GeSi7 in C2/m, In-on-Si substitution (InSi) (site 5 of 5), 3.57% In by DFT (PBE) -> cell parameter a 15.65 Å, unit-cell edge length b 7.825 Å, c lattice constant 5.528 Å, mean distance between the dopant and its 4 nearest neighbours 2.564 Å, lattice volume change on a per-atom basis 1.811 %
hafnium tin selenide (HfSnSe4) in C2/m, two-dimensional structure, 2 layers by DFT (r2SCAN) -> ionization potential 6.06 eV
indium gallium arsenide (In2GaAs3) in I-4m2, Sn-on-In substitution (SnIn), 25% Sn by DFT (PBE) -> computed energy separation between the highest filled and lowest empty states 0.000 eV
GeSi3O8 in Immm, Sb substituting for Ge, 1 in 4 by DFT (PBEsol) (remark: doubtful: it includes the strain energy of another functional's geometry) -> ΔE_sub 4.06 eV
NaMnO2 in P2/c by DFT (PBE) -> cell parameter a 2.859 Å, unit-cell edge length b 6.347 Å, c lattice constant 5.678 Å
Mo3CrC2N2 in P-3m1 by MACE-MPA-0 (machine-learned potential) (remark: without LO-TO splitting) -> highest phonon wavenumber at q = 0 (without LO–TO splitting) 611 cm⁻¹
Al2InAs2Sb in Imm2 by DFT (LDA) -> computed widest band gap in the vicinity of the Fermi level 0.328 eV, computed energy separation between the highest filled and lowest empty states 0.328 eV
cotunnite-type calcium hydride, neutral F interstitial defect (F_i), 24-atom cell, Ca-rich by DFT (PBE) -> defect formation energy -3.11 eV
(10-10) silicon carbide surface in P63/mmc, 7.4 Å film by DFT (LDA) -> work function Φ 6.19 eV; vs observed: SiC (6H, P63mc): work function = 4.7 eV (300 K, n-type)
cadmium mercury sulfide (CdHgS2) in R3m, (11-20) slab, 4.1 Å film by DFT (PBEsol) -> E_vac − E_CBM 4.14 eV
Rh-Au-Pb compound RhAuPb4 in I422 by DFT (PBE) -> cell parameter a 7.112 Å, c lattice constant 5.874 Å, D_calc 12.62 g/cc, mean nearest-neighbour distance 3.011 Å, minimum interatomic distance 2.937 Å
platinum nickel germanide (PtNiGe2) in Pmn21, (100) slab, 3.6 Å film by DFT (PBEsol) -> γ_surf 1.19 J m⁻²
B2NAs in Pm, Si substituting for B (site 6 of 6), 16.7% Si by GFN1-xTB (tight binding) -> mean density of states in a window of roughly ±0.4 eV centred on E_F 0.148 states/eV per atom
InAlO3 in R3m, (11-20) surface, 9.7 Å film by DFT (r2SCAN) -> ionization potential 5.89 eV
Ta2O5 in Pmmn, (010) surface, 6.6 Å film by DFT (r2SCAN) -> E_vac − E_CBM 3.45 eV; vs observed: Ta2O5 (phase not stated): electron affinity = 3.3 eV
BN in P-6m2, sheet, 3 layers by SCAN -> ionization potential 6.04 eV
hafnium zirconium carbide (HfZrC2) in R-3m, (10-10) slab, 5.7 Å film by DFT (PBEsol) -> mean density of states in a window of roughly ±0.2 eV centred on E_F 0.613 states/eV per atom
(11-20) TaLi2SbO6 surface in R-3, 7.8 Å film by DFT (r2SCAN) -> γ_surf 1.62 J m⁻²
(010) SnGeTe2 surface in Cm, 4.3 Å film by DFT (PBEsol) -> E_vac − E_CBM 3.95 eV
(110) zinc blende aluminum phosphide surface, 11.7 Å film by GLLB-SC -> computed band gap E_g 2.51 eV; vs observed: bulk AlP (F-43m): band gap = 2.43 eV
tungsten molybdenum silicide (WMo2Si6) in C222 by DFT (PBE) (remark: doubtful: it includes the strain energy of another functional's geometry) -> heat of formation -0.39 eV per atom
GeSi2 in P-1, neutral Si-on-Ge antisite (next to 1 Ge and 3 Si), 24-atom cell by LAK -> computed widest band gap in the vicinity of the Fermi level 1.063 eV, computed energy separation between the highest filled and lowest empty states 1.063 eV
(001) pyrite-type osmium disulfide surface in Pa-3, 5.6 Å film by DFT (PBEsol) -> computed smallest direct gap 0.623 eV
zirconium titanium silicide (ZrTiSi4) in F222, (110) slab, 4.2 Å film by DFT (LDA) -> work function Φ 3.81 eV
TiWTeSe3, two-dimensional structure by DFT (r2SCAN) (remark: doubtful: it includes the strain energy of another functional's geometry) -> mixing energy relative to isostructural WTiTe4 and WTiSe4 sheets -8.517 meV/atom
(110) Heusler SnTiRu2 surface in Fm-3m, 8.8 Å film by DFT (PBEsol) (remark: doubtful) -> mean density of states in a window of roughly ±0.2 eV centred on E_F 0.580 states/eV per atom
BaSrPt2Sb6 in Amm2, (110) surface, 10.6 Å film by DFT (PBE) -> computed band gap E_g 0.00 eV
Mg-La compound Mg3La in Fm-3m by PET-OMAD-S (machine-learned potential) -> polycrystalline longitudinal sound velocity 4.129 km s⁻¹, transverse acoustic velocity v_T in polycrystalline form 2.263 km s⁻¹, θ_D from elastic constants 253.6 K
ZrHfSiGeO8 in I-4m2, neutral vacancy on the O sublattice (VO) (next to 1 Ge), 36-atom cell by HSE06@PBE -> computed widest band gap in the vicinity of the Fermi level 4.774 eV, computed energy separation between the highest filled and lowest empty states 4.774 eV
zirconium tantalum carbide (ZrTa2C3) in P-3m1, (10-10) slab, 5.5 Å film by PET-OMAD-S (machine-learned potential) -> γ_surf 4.00 J m⁻²
molybdenum tungsten silicide (MoWSi4) in P4/nmm by DFT (PBE) (remark: doubtful) -> mean density of states in a window of roughly ±0.4 eV centred on E_F 0.124 states/eV per atom
TiTa2W3 in P2/m, (100) surface, 5.6 Å film by DFT (r2SCAN) -> work function Φ 3.84 eV